Q: What does optB88-vdW give for Pd1 Si3 Sr1 [I4mm, no. 107]?
A: The near-Fermi-level density of states (DOS, window half-width ≈ 0.4 eV) is 0.325 states/eV per atom.

Task: estimate the SCAN+rVV10 result for the neutral Ba vacancy (4-fold site) in As2 Ba5 Bi1 [I4/mcm, no. 140] (32 atoms per supercell).
Answer: near-Fermi-level density of states (DOS, window half-width ≈ 0.4 eV) 0.347 states/eV per atom

Task: estimate the DFT-PBEsol result for Y6Au5Sn [Cmmm].
Answer: near-Fermi-level density of states (DOS, window half-width ≈ 0.4 eV) 0.735 states/eV per atom, polycrystalline shear modulus in the Voigt-Reuss-Hill approximation 29.30 GPa, Young's modulus (Voigt–Reuss–Hill average) 79.30 GPa, Hill-averaged Poisson ratio 0.353, v_L (polycrystal) 3.616 km/s and shear sound speed (polycrystalline) 1.723 km/s

Q: What does r2SCAN+D3(BJ)-ATM give for L21 ZrAu2In?
A: The near-Fermi-level density of states (DOS, window half-width ≈ 0.4 eV) is 0.328 states/eV per atom.